compound  space group  method  remark  formation energy [eV/atom]  measured
trigonal Ge3C  P-3m1, trigonal  TM  -  0.53  -
rhombohedral Cs3Ag3P2  R-3m, rhombohedral  PBEsol+D3  -  -0.37  -
monoclinic HgBiSbF8  Cm, monoclinic  PBEsol  -  -2.08  -
tetragonal RbKCdO2  I4mm, tetragonal  MACE-MPA-0 (machine-learned potential)  -  -1.17  -
orthorhombic VNbN2  Pmm2, orthorhombic  PET-MAD-S 1.6 (machine-learned potential)  -  -1.32  -
orthorhombic Fr2S3  Cmc21, orthorhombic  r2SCAN  -  -0.96  -
cubic Ni4InGe3  Im-3m, cubic  r2SCAN  -  0.04  -
Mo2Al2C  P63/mmc  PET-OMAD-S (machine-learned potential)  -  -0.17  -
trigonal VCr2SiC4  P3m1, trigonal  RPA@r²SCAN  -  0.29  -
Ti3S2Se4  P-3m1  r2SCAN  doubtful: it includes the strain energy of another functional's geometry  -1.37  -
orthorhombic ordered Mg0.2Zn0.4Hg0.4Te  Imm2, orthorhombic  r2SCAN  -  -0.50  -
Ti2InZn  P4/mmm  r2SCAN  -  -0.23  -
monoclinic K2CaSnO4  P2/m, monoclinic  r²SCAN+D3(BJ)  -  -2.21  -
Ti3PtSe8  P-3m1  r²SCAN+D3(BJ)  -  -1.08  -
hexagonal nickel monosulfide  -  LAK  doubtful: it includes the strain energy of another functional's geometry  -0.29  formation enthalpy -0.481 eV/atom (NiAs type, 298 K)
tetragonal ordered Y3HgAl0.5In1.5  I4mm, tetragonal  r²SCAN-L  doubtful: it includes the strain energy of another functional's geometry  -0.48  -